First-principles data

Compound, System, Theory, ∠(O–W–O)_max [degrees]
gaseous WO2H(OiPr), name: hydrido(isopropoxo)dioxotungsten, ωB97X-D3(BJ), 114